Compound & Space group & Functional & Highest magnetic moment on any atom [μB] & μ_0M_s [T] & abs(P(EF)) [%] & Energy change from FM to the most stable non-FM ordering [meV per magnetic atom] \\
\hline
B4 Eu1 Re4 & P42/n & r2SCAN & 6.59 & 0.68 & 22 & 3 \\